an antipolar Pbca Hf0.5Zr0.5O2 (100) slab in vacuum (6 cation layers) (indices based on a 10.0 × 5.2 × 5.1 Å unit cell, layered Hf/Zr ordering, 2 adsorbed H2O per face, 27 Å² surface cell) was studied in HSE06 on r²SCAN+rVV10 geometries (remark: the same calculation in r2SCAN+rVV10 missed its lab check), where its surface energy σ (mean of both faces, relative to the crystal and free H2O at 0 K) equals -0.04 J/m^2 and its adsorption energy per H2O relative to the bare film (negative if favorable) equals -1.558 eV.

Within PBEsol on r²SCAN+rVV10 geometries, an m-ZrO2 (-111) slab in vacuum (P21/c, 5 cation layers) (1 H2O adsorbed on each surface per 44 Å² cell) (remark: the same calculation in r2SCAN+rVV10 missed its lab check) is found to have a surface energy σ (mean of both faces, relative to the crystal and free H2O at 0 K) of 0.61 J/m^2 and an adsorption energy per H2O relative to the bare film (negative if favorable) of -1.312 eV.

Within PBEsol on r²SCAN+rVV10 geometries, an m-HfO2 (100) slab in vacuum (P21/c, 6 cation layers) (3 H2O adsorbed on each surface per 27 Å² cell) (remark: the same calculation in r2SCAN+rVV10 missed its lab check) is found to have a surface energy σ (mean of both faces, relative to the crystal and free H2O at 0 K) of -0.50 J/m^2 and an adsorption energy per H2O relative to the bare film (negative if favorable) of -1.309 eV.